Calculations on the Σ19 (331)[1-10] symmetric tilt grain boundary in fcc Al with r²SCAN + Landauer transport (remark: this method missed its lab check) yield an ASR (area-specific resistance) of 0.375 fΩ m², an electron reflection coefficient R (mean) of 34.0 % and a Landauer–Büttiker conductance per unit area of 0.9086 ×10¹⁵ S/m².
With PBEsol + Landauer transport, we obtain for hcp Ti (11-25)[1-100] symmetric tilt boundary (remark: the same calculation in r2SCAN missed its lab check; a lower structure may exist; may depend on the cell's size; its magnetic state is unsure) an ASR (area-specific resistance) of 3.52 fΩ m², an electron reflection coefficient R (mean) of 70.9 % and a Landauer–Büttiker conductance per unit area of 0.2011 ×10¹⁵ S/m².
Calculations on the sigma-17 [001] symmetric tilt boundary on (410) in face-centred cubic Cu with LAK + Landauer transport (remark: the same calculation in r2SCAN missed its lab check) yield an ASR (area-specific resistance) of 0.132 fΩ m², an electron reflection coefficient R (mean) of 13.0 % and a Landauer–Büttiker conductance per unit area of 0.9852 ×10¹⁵ S/m².
With PBEsol with spin–orbit coupling + Landauer transport, we obtain for the CsCl-type IrAl(110) / 7.9 Cl atoms per nm² / CsCl-type IrAl(110) junction (listed from the bottom up, close-packed rows parallel) (remark: the same calculation in r2SCAN missed its lab check on sharp joins of pure metals; an idealized interface) an ASR (area-specific resistance) of 10.8 fΩ m², an electron reflection coefficient R (mean) of 76.4 % and a Landauer–Büttiker conductance per unit area of 0.07101 ×10¹⁵ S/m².
Calculations on the bcc Mo(110) / 3 atomic planes of O-terminated monoclinic MoO2(010) / bcc Mo(110) junction (bottom-to-top order, 12:3:12 commensurate interface supercell (surface cells per layer), max. strain 2.8%, layer-to-layer twist of close-packed rows 12°, then 12°) with LAK + Landauer transport (remark: the same calculation in r2SCAN missed its lab check on sharp joins of pure metals; an idealized interface; a layer is distorted or partly rebuilt; a lower structure may exist) yield an ASR (area-specific resistance) of 1.26 fΩ m², an electron reflection coefficient R (mean) of 58.9 % and a Landauer–Büttiker conductance per unit area of 0.4663 ×10¹⁵ S/m².
With PBEsol with spin–orbit coupling + Landauer transport, we obtain for bcc-W(110)/Cl/bcc-W(110) with an interfacial Cl areal density of 7 nm⁻² (bottom layer named first, in-plane close-packed directions parallel) (remark: the same calculation in r2SCAN missed its lab check on sharp joins of pure metals; an idealized interface; a lower structure may exist) an ASR (area-specific resistance) of 1.69 fΩ m², an electron reflection coefficient R (mean) of 55.8 % and a Landauer–Büttiker conductance per unit area of 0.3299 ×10¹⁵ S/m².
With LAK + Landauer transport, we obtain for CsCl-structured RuAl(110) on both sides of 12.7 C atoms per square nanometre (bottom layer named first, in-plane close-packed directions parallel) (remark: the same calculation in r2SCAN missed its lab check on sharp joins of pure metals; an idealized interface; a lower structure may exist) an ASR (area-specific resistance) of 2.85 fΩ m², an electron reflection coefficient R (mean) of 79.4 % and a Landauer–Büttiker conductance per unit area of 0.2788 ×10¹⁵ S/m².
With r²SCAN + Landauer transport, we obtain for the (012) TB in NiSi (MnP structure) (remark: this method missed its lab check on pure metals' clean boundaries) an ASR (area-specific resistance) of 1.67 fΩ m², an electron reflection coefficient R (mean) of 47.2 % and a Landauer–Büttiker conductance per unit area of 0.2823 ×10¹⁵ S/m².
Calculations on the Σ41 (910)[001] symmetric tilt grain boundary in fcc Ir with r²SCAN + Landauer transport (remark: this method missed its lab check; may not be converged) yield an ASR (area-specific resistance) of 0.383 fΩ m², an electron reflection coefficient R (mean) of 43.7 % and a Landauer–Büttiker conductance per unit area of 1.141 ×10¹⁵ S/m².
Calculations on the hcp Ru(0001) / 3.5 S atoms per nm² / hcp Ru(0001) junction (listed from the bottom up, close-packed rows parallel) with r²SCAN + Landauer transport (remark: this method missed its lab check on sharp joins of pure metals; an idealized interface) yield an ASR (area-specific resistance) of 0.379 fΩ m², an electron reflection coefficient R (mean) of 39.1 % and a Landauer–Büttiker conductance per unit area of 1.033 ×10¹⁵ S/m².
With PBEsol with spin–orbit coupling + Landauer transport, we obtain for the bcc W(110) / 3 atomic planes of Ta-terminated rock-salt TaN(111) / bcc W(110) junction (listed from the bottom up, matched at 6:5:6 surface cells, strained by up to 1.3%, each crystal's close-packed rows turned from the last one's by 19° then 19°) (remark: the same calculation in r2SCAN missed its lab check on sharp joins of pure metals; an idealized interface) an ASR (area-specific resistance) of 2.76 fΩ m², an electron reflection coefficient R (mean) of 67.3 % and a Landauer–Büttiker conductance per unit area of 0.2436 ×10¹⁵ S/m².
Calculations on the W-terminated WC-type WC(0001) / bcc Mo(110) junction (bottom-up, matched 14:15 in-plane cells, ≤ 1.1% lattice strain, aligned close-packed directions) with LAK + Landauer transport (remark: the same calculation in r2SCAN missed its lab check on sharp joins of pure metals; an idealized interface; sensitive to the cell, as the crystal has few channels) yield an ASR (area-specific resistance) of 6.75 fΩ m², an avg. electron reflectance as seen from the bottom WC side of 44.6 %, an electron reflection coefficient R (mean), top Mo side incidence of 91.0 % and a Landauer–Büttiker conductance per unit area of 0.1005 ×10¹⁵ S/m².
Calculations on the Σ43 (335)[1-10] symmetric tilt grain boundary in rock-salt TiC with LAK + Landauer transport (remark: the same calculation in r2SCAN missed its lab check on pure metals' clean boundaries) yield an ASR (area-specific resistance) of 21.1 fΩ m², an electron reflection coefficient R (mean) of 87.6 % and a Landauer–Büttiker conductance per unit area of 0.04146 ×10¹⁵ S/m².
Calculations on the (413) twin boundary in C11b WSi2 with r²SCAN + Landauer transport (remark: this method missed its lab check on pure metals' clean boundaries; sensitive to the cell, as the crystal has few channels; may not be converged) yield an ASR (area-specific resistance) of 28.4 fΩ m², an electron reflection coefficient R (mean) of 80.0 % and a Landauer–Büttiker conductance per unit area of 0.02819 ×10¹⁵ S/m².
Calculations on the asymmetric 73° grain boundary (1 0 -1)/(2 -1 -9) in D023 Al3Zr with LAK + Landauer transport (remark: the same calculation in r2SCAN missed its lab check on pure metals' clean boundaries) yield an ASR (area-specific resistance) of 3.17 fΩ m², a 1 − T̄ for electrons incident from the (1 0 -1) grain (T̄ = mean transmission probability) of 59.1 %, a 1 − T̄ for electrons incident from the (2 -1 -9) grain (T̄ = mean transmission probability) of 52.9 % and a Landauer–Büttiker conductance per unit area of 0.1769 ×10¹⁵ S/m².
With LAK + Landauer transport, we obtain for the hcp Ru(0001) / 7.2 N atoms per nm² / CsCl-type RuAl(110) junction (listed from the bottom up, matched at 15:8 surface cells, strained by up to 2%, close-packed rows parallel) (remark: the same calculation in r2SCAN missed its lab check on sharp joins of pure metals; an idealized interface; a lower structure may exist) an ASR (area-specific resistance) of 1.77 fΩ m², an average reflection probability R for electrons incident from the lower Ru side of 75.5 %, a mean backscattering probability for electrons from the upper RuAl of 69.5 % and a Landauer–Büttiker conductance per unit area of 0.4094 ×10¹⁵ S/m².